When In4Ga3AlSe8 (P-42m) is calculated with DFT (r2SCAN), the lattice constant a is 8.228 Å and the lattice constant c is 6.089 Å.